Calculated properties

NiSBr in No. 59, two-dimensional crystal, layer count 2
functional: rev-vdW-DF2
vacuum work function: 5.62 eV

ZnSiAsBi(11-20) surface in No. 160, 6.2 Å thin film
functional: DFT (PBEsol)
vacuum work function: 4.75 eV

PtTe in R-3m, sheet, 3 layers
functional: rev-vdW-DF2
vacuum work function: 4.77 eV

Ti2Cu(100) surface in No. 139, 5.8 Å thin film
functional: DFT (PBEsol)
vacuum work function: 3.70 eV